crystal	case	functional	remark	result
amorphous SiO2 with 4.1 OH/nm²	reaction O-H* + MoCl5 → O-MoCl4* + HCl at a full inhibitor layer of butylphosphonic acid (bound by BuPO3H2 + OH* → PC4H10O3* + H2O; 3.4 per nm²), 1.45 nm² surface unit cell	optB88-vdW//r2SCAN+rVV10	not checked against measurements; a higher saddle may lie on the way; from a constrained structure, not a true saddle; one patch of a glass that a learned potential made; the slab has a lower form	transition-state energy (relative to the separated reactants) 2.16 eV; activation barrier (from the adsorbed state) 3.13 eV; shift of the transition-state energy by the inhibitor (inhibited less uninhibited surface, each at its best site) 2.78 eV
bare (0001) face of ruthenium	reaction RuCp2 → C10H9Ru* + H* (by C-H scission; RuCp2 = bis(cyclopentadienyl)ruthenium), 1.01 nm² surface unit cell	rev-vdW-DF2//r2SCAN+rVV10	r2SCAN+rVV10 missed its lab check on barriers; a higher saddle may lie on the way	transition-state energy (relative to the separated reactants) -1.72 eV
bare (110) face of tungsten	reaction Mo(NtBu)2(NMe2)2 → Mo(NtBu)2(NMe2)* + NMe2* (Mo(NtBu)2(NMe2)2 = bis(tert-butylimido)bis(dimethylamido)molybdenum) at a full inhibitor layer of pyridine (bound by pyridine → C5H4N* + ½ H2; 4.7 per nm²), 1.48 nm² surface unit cell	r2SCAN+rVV10	not checked against measurements; a structure isn't fully relaxed; from a constrained structure, not a true saddle	transition-state energy (relative to the separated reactants) 6.55 eV; activation barrier (from the adsorbed state) 7.29 eV; shift of the transition-state energy by the inhibitor (inhibited less uninhibited surface, each at its best site) 11.99 eV
amorphous Si3N4 surface with 4.3 NH2 nm⁻² and 4.3 NH nm⁻²	reaction N-H* + SiH(NMe2)3 → N-Si(NMe2)3* + H2 (SiH(NMe2)3 = tris(dimethylamino)silane), 1.16 nm² surface unit cell	optB88-vdW//r2SCAN+rVV10	r2SCAN+rVV10 missed its lab check on barriers; its edge-sharing tetrahedra may be unusually reactive; one patch of a glass that a learned potential made; the slab has a lower form	transition-state energy (relative to the separated reactants) 0.95 eV